Calculated properties

Crystal	Symmetry	Theory	Result
Mg2NiCu3	R-3m	GGA-PBEsol	c33 200.7 GPa; c44 49.59 GPa; Poisson's ratio (Voigt–Reuss–Hill average) 0.296; longitudinal sound speed in the polycrystalline material 5.522 km s⁻¹; polycrystalline shear wave velocity 2.974 km s⁻¹; θD from elastic constants 414.2 K
cadmium indium bismuth oxide Cd₂InBiO₆	R3	PBE0+SOC	c33 187.2 GPa; c44 59.25 GPa; Poisson's ratio (Voigt–Reuss–Hill average) 0.322; longitudinal sound speed in the polycrystalline material 5.370 km s⁻¹; polycrystalline shear wave velocity 2.751 km s⁻¹; θD from elastic constants 388.5 K
lanthanum scandium tin nitride La₂Sc₂Sn₂N	I4/mmm	HSE	c33 149.5 GPa; c44 35.86 GPa; Poisson's ratio (Voigt–Reuss–Hill average) 0.232; longitudinal sound speed in the polycrystalline material 4.925 km s⁻¹; polycrystalline shear wave velocity 2.910 km s⁻¹; θD from elastic constants 330.9 K
Ta₅Pd intermetallic	P4/mmm	GGA-PBEsol	c33 279.2 GPa; c44 72.64 GPa; direction-averaged ωp 5.466 eV; intraband plasma energy for polarisation parallel to the basal plane 5.997 eV; Drude plasma frequency for light polarized along c 4.211 eV; directionally averaged resistivity–mean free path product 8.483 10⁻¹⁶ Ω m²
CHfTeZr	P6̄m2	GGA-PBEsol	c33 287.3 GPa; c44 124.4 GPa; Poisson's ratio (Voigt–Reuss–Hill average) 0.220; longitudinal sound speed in the polycrystalline material 5.451 km s⁻¹; polycrystalline shear wave velocity 3.265 km s⁻¹; θD from elastic constants 415.5 K
TaW2Nb2	I4/mmm	GGA-PBEsol	c33 361.7 GPa; c44 52.03 GPa; direction-averaged ωp 7.346 eV; intraband plasma energy for polarisation parallel to the basal plane 7.644 eV; Drude plasma frequency for light polarized along c 6.711 eV; directionally averaged resistivity–mean free path product 6.492 10⁻¹⁶ Ω m²
Mg2SeTe	P4/mmm	vdW-DF2	c33 81.70 GPa; c44 34.67 GPa; Poisson's ratio (Voigt–Reuss–Hill average) 0.225; longitudinal sound speed in the polycrystalline material 4.561 km s⁻¹; polycrystalline shear wave velocity 2.718 km s⁻¹; θD from elastic constants 304.7 K
Hf₄S₂Se₅Te	P3m1	rVV10	c33 43.23 GPa; c44 10.58 GPa; Poisson's ratio (Voigt–Reuss–Hill average) 0.239
Mg3SeTe2	I-4m2	GGA-PBEsol	c33 47.06 GPa; c44 17.58 GPa; Poisson's ratio (Voigt–Reuss–Hill average) 0.358; longitudinal sound speed in the polycrystalline material 3.928 km s⁻¹; polycrystalline shear wave velocity 1.848 km s⁻¹; θD from elastic constants 197.5 K
Nb₇Pt intermetallic	I4/mmm	GGA-PBEsol	c33 309.2 GPa; c44 66.75 GPa; Poisson's ratio (Voigt–Reuss–Hill average) 0.345; longitudinal sound speed in the polycrystalline material 5.367 km s⁻¹; polycrystalline shear wave velocity 2.613 km s⁻¹; θD from elastic constants 339.2 K
calcium silver aluminum sulfide Ca₂AgAlS₄	I4̄2m	GGA-PBEsol	c33 63.96 GPa; c44 1.63 GPa; ω_max(Γ) of the simulation cell 410.7 1/cm; Poisson's ratio (Voigt–Reuss–Hill average) 0.454; longitudinal sound speed in the polycrystalline material 4.557 km s⁻¹; polycrystalline shear wave velocity 1.323 km s⁻¹
Zr3VP4	P3m1	GGA-PBEsol	c33 270.2 GPa; c44 137.5 GPa; Poisson's ratio (Voigt–Reuss–Hill average) 0.256; longitudinal sound speed in the polycrystalline material 7.009 km s⁻¹; polycrystalline shear wave velocity 4.014 km s⁻¹; θD from elastic constants 517.5 K
Ca2LaInN	P4/mmm	HSE	c33 111.6 GPa; c44 48.85 GPa; Poisson's ratio (Voigt–Reuss–Hill average) 0.235; longitudinal sound speed in the polycrystalline material 4.802 km s⁻¹; polycrystalline shear wave velocity 2.828 km s⁻¹; θD from elastic constants 317.8 K
Cs₅CuO₂Te	P4/mmm	GGA-PBEsol	c33 38.10 GPa; c44 4.76 GPa; Poisson's ratio (Voigt–Reuss–Hill average) 0.339; longitudinal sound speed in the polycrystalline material 2.580 km s⁻¹; polycrystalline shear wave velocity 1.275 km s⁻¹; θD from elastic constants 128.8 K
CdAgBi intermetallic	P6₃mc	GGA-PBEsol	c33 73.63 GPa; c44 13.69 GPa; Poisson's ratio (Voigt–Reuss–Hill average) 0.440
potassium cadmium tin chloride K₂CdSnCl₆	R3̄	GGA-PBEsol	c33 28.92 GPa; c44 8.33 GPa; ω_max(Γ) of the simulation cell 253.6 1/cm; Poisson's ratio (Voigt–Reuss–Hill average) 0.366; longitudinal sound speed in the polycrystalline material 3.569 km s⁻¹; polycrystalline shear wave velocity 1.641 km s⁻¹